PET-MAD-S 1.6 (machine-learned potential) run on tetragonal MgPd2Cu (P4/mmm, no. 123), neutral interstitial C atom, 32-atom simulation cell, with respect to the elemental phases (remark: doubtful: it relaxed to a cell whose proportions differ from the given one's by over 8%) finished: formation energy = 1.62 eV
r²SCAN run on tetragonal Ta2W2VC5 (I4/mmm, no. 139), (110)-oriented surface, 4.4 Å thick finished: E_surf = 1.49 J/m^2
SCAN0 run on rhombohedral LiH3N3C3O3Cl (R3m, no. 160), Br substitutional on Cl, 1 of 4 replaced finished: computed largest spacing between adjacent energy levels near the Fermi level = 7.075 eV, computed energy separation between the highest filled and lowest empty states = 7.075 eV
r²SCAN run on RhPt2Zn, (100) film, about 8 Å thick ({110} on the underlying tetragonal axes), with Pd for the outermost Pt finished: work function Φ = 4.75 eV
GGA-PBEsol run on monoclinic CsRbHOCl (Cm, no. 8), (010)-oriented surface, 12.9 Å thick finished: E_surf = 0.32 J/m^2
GGA-PBEsol run on orthorhombic HfTa5Mn6 (Cmmm, no. 65), (010)-oriented surface, 19.4 Å thick finished: average DOS within approximately ±0.2 eV of the Fermi level = 0.631 states/eV per atom, near-E_F spin polarization = -10.23 %, maximum atom-resolved spin moment = 1.521 μB
r2SCAN+SOC run on monoclinic CaMgAuIn (C2/m, no. 12), (110)-oriented surface, 12.4 Å thick finished: work function Φ = 3.92 eV
MVS run on corundum-type Ti2O3 (R-3c), Sb substituting for Ti, 1 in 16 finished: average DOS within approximately ±0.4 eV of the Fermi level = 0.497 states/eV per atom
BEEF-vdW run on monoclinic ScIrGa2 (P21/m, no. 11), (001)-oriented surface, 14.4 Å thick finished: work function Φ = 3.65 eV
r²SCAN run on Ta3B2 (P4/mbm), Te substituting for B, 1 in 12 finished: lattice parameter a = 6.279 Å, c-axis length = 3.340 Å, mean dopant–nearest-neighbour distance = 2.300 Å, relative change in volume per atom = 4.825 %
HSE run on Ba2CaSnTe4 (P2/m), neutral Sn vacancy, 32-atom cell finished: computed largest spacing between adjacent energy levels near the Fermi level = 1.938 eV, computed energy separation between the highest filled and lowest empty states = 0.000 eV
MS-PBEl run on tetragonal Ba3Hf2O7 (I4/mmm, no. 139), vanadium substitutional on Hf, 1 of 4 replaced (remark: doubtful) finished: total spin moment m_s of the cell = 1 μB
HSE run on SrPdAs (P63/mmc) finished: computed bandgap = 0.00 eV
GGA-PBEsol run on tetragonal TaRuAu (I4mm, no. 107), (110)-oriented surface, 11.7 Å thick finished: E_surf = 2.12 J/m^2
HSE06+D3 run on Sc2S3 (P-3m1) finished: computed lowest direct bandgap = 3.420 eV, harmonic mean of the directional hole effective masses = 0.848 m_0 [lab value: Sc2S3 (Fddd): band gap = 2.8 eV]
HSEsol run on monoclinic Sr4Ca3Zn2 (C2/m, no. 12), (010)-oriented surface, 4.2 Å thick (remark: doubtful: it includes the strain energy of another functional's geometry) finished: E_surf = 0.47 J/m^2
RS-DDH run on rhombohedral Na2Li2SrP2 (R-3m, no. 166), Ni substitutional on Li, 1 of 14 replaced (remark: doubtful) finished: computed largest spacing between adjacent energy levels near the Fermi level = 1.787 eV, computed energy separation between the highest filled and lowest empty states = 1.787 eV
r²SCAN run on monoclinic ScInAl2N4 (C2/m, no. 12), (010)-oriented surface, 7.6 Å thick finished: ionization potential (IP) = 4.28 eV
r2SCAN+D3(BJ) run on TaHf2S4TeSe (Cm) finished: average DOS within approximately ±0.4 eV of the Fermi level = 0.446 states/eV per atom, alloy formation enthalpy from the Cm parent compounds TaHf2S4Se2 and TaHf2S4Te2 = -1.809 meV atom⁻¹
SevenNet-l3i5 (machine-learned potential) run on hexagonal NbPdGe (P-62m, no. 189), neutral Pd antisite on the Ge site (next to 6 Nb and 3 Pd), 27-atom simulation cell, with respect to the elemental phases finished: formation energy = 0.99 eV
PET-MAD-S 1.6 (machine-learned potential) run on rhombohedral Ga2SeS (R3m, no. 160), Sb substitutional on S, 1 of 7 replaced (remark: doubtful: it includes the strain energy of another functional's geometry) finished: energy of substitution = 1.96 eV
HSE03 run on tetragonal Zr5Fe4Rh (P4/mmm, no. 123), (110)-oriented surface, 8.9 Å thick finished: average DOS within approximately ±0.2 eV of the Fermi level = 0.579 states/eV per atom, near-E_F spin polarization = -2.49 %, maximum atom-resolved spin moment = 2.945 μB
TPSS run on trigonal CdAt2 (P-3m1, no. 164), atomically thin sheet, 2L finished: conduction band minimum below the vacuum level = 3.90 eV
vdW-DF3-opt2 run on tetragonal NbV4Mn5 (P4/mmm, no. 123), (101)-oriented surface, 11.3 Å thick finished: work function Φ = 4.28 eV
HSE run on pyrochlore indium disilicate finished: computed largest spacing between adjacent energy levels near the Fermi level = 3.698 eV, computed energy separation between the highest filled and lowest empty states = 3.698 eV
r2SCAN+D3(BJ) run on monoclinic Pt3S4Te2 (C2/m, no. 12), neutral S vacancy defect, 27-atom simulation cell, with respect to the elemental phases finished: formation energy = 2.05 eV
rev-vdW-DF2 run on tetragonal Sr2Pd4ZnSi3 (P-4m2, no. 115), Bi substitutional on Si (4-fold site), 1 of 12 replaced (remark: doubtful: it includes the strain energy of another functional's geometry) finished: energy of substitution = 0.32 eV
SevenNet-0 (machine-learned potential) run on Nb4VGa3 (I4/mcm), (101) surface, 11.1 Å film finished: E_surf = 2.04 J/m^2
GGA-PBEsol run on monoclinic BaLaAgS3 (P21/m, no. 11) finished: bulk modulus B = 64 GPa
LDA run on monoclinic Ag2HgSnS2Te2 (C2, no. 5), As substitutional on S, 1 of 8 replaced finished: energy of substitution = 1.09 eV
HSE run on monoclinic Sc5AsTe5 (C2/m, no. 12) finished: average DOS within approximately ±0.4 eV of the Fermi level = 0.309 states/eV per atom
PET-OMat-S (machine-learned potential) run on orthorhombic Ta6MoW4Co (Imm2, no. 44) finished: E_form = -0.10 eV per atom